Computed values

We ran CCSD(T) with measured sublimation enthalpies on the reaction MoO2Br2(g) + 2/3 NH3(g) → Mo(s) + 1/3 N2(g) + O2(g) + 2 HBr(g) and found that its change in enthalpy on reaction, ΔH, at 298 K is 4.91 eV. We ran ωB97M-V with measured sublimation enthalpies on the reaction Ir(MeCp)(chd)(g) + 15/2 H2(g) → Ir(s) + C6H6(g) + 6 CH4(g) (chd: 1,3-cyclohexadiene) (remark: this method missed its lab check) and found that its change in enthalpy on reaction, ΔH, at 298 K is -6.37 eV. When the reaction RuCl2(CO)3(g) + 1/3 Al(CH3)3(g) → Ru(s) + 1/3 AlCl3(g) + CH3Cl(g) + 3 CO(g) is calculated with ωB97M(2) with measured sublimation enthalpies (remark: the same calculation in ωB97M-V missed its lab check), the change in enthalpy on reaction, ΔH, at 298 K is 0.58 eV. We ran ωB97M-V with measured sublimation enthalpies on the reaction Rh(acac)3(g) + 3/2 CH3OH(g) → Rh(s) + 3 Hacac(g) + 3/2 HCHO(g) (Hacac: acetylacetone (enol), acac: acetylacetonate) (remark: this method missed its lab check) and found that its change in enthalpy on reaction, ΔH, at 298 K is 0.32 eV.